{"formula": "titanium nitride (001)–A-type sesquioxide-type lanthanum oxide (0001) interface", "xc": "r2SCAN+rVV10", "vertical distance across the interface [Å]": 2.10}
{"formula": "Fd-3m NdPt2(110) on R-3c LaAlO3(10-14)", "xc": "r2SCAN+rVV10", "remark": "this method failed a lab check: work of separation", "ideal work of separation [J m-2]": 1.91}
{"formula": "junction between AlxGa1−xN (x = 0.5) and aluminum nitride (substrate: AlN(0001))", "xc": "HSE06 with spin–orbit coupling", "barrier height for electrons going from the first layer to the second layer [eV]": 0.818, "calculated band gap Eg of the first layer [eV]": 4.37, "calculated band gap Eg of the second layer [eV]": 5.64}
{"formula": "PtSSe on ZrSeS", "xc": "r2SCAN+rVV10", "adhesion energy [meV/Å²]": 14.2, "d_interlayer [Å]": 3.39, "dipole-induced potential step at the interface [eV]": -0.0702}